{"compound": "amorphous InGaZnO4 of low density (5.53 g/cm³)", "system": "O atom (bonded to 3 In at 2.04 to 2.19 Å), defect-free, quenched sample 3", "method": "LAK on r2SCAN geometries", "remark": "such values missed their lab check; a learned potential made the glass", "oxygen-17 quadrupolar coupling C_Q [MHz]": 4.61}